Compound & Space group & System & Functional & Remark & Result \\
\hline
Ru & P63/mmc, no. 194 & periodically ordered alloy containing 1 Co_Ru per 16 Ru lattice sites, neutral Ru15Co cell of symmetry P-6m2, in tension along [0001], other stresses relaxed & r2SCAN meta-GGA & - & tensile Cauchy stress σ at a strain of 1% 5.44 GPa; tensile Cauchy stress σ at a strain of 2.5% 13.1 GPa; tensile Cauchy stress σ at a strain of 5% 24.4 GPa; tensile Cauchy stress σ at a strain of 7.5% 33.2 GPa; tensile Cauchy stress σ at a strain of 8.8% 35.6 GPa; tensile Cauchy stress σ at a strain of 9.3% 35.9 GPa \\
zirconium nitride (ZrN) & Fm-3m, no. 225 & in tension along [111], other stresses relaxed & r2SCAN meta-GGA & past the first instability in r2SCAN & tensile Cauchy stress σ at a strain of 50% 89.5 GPa \\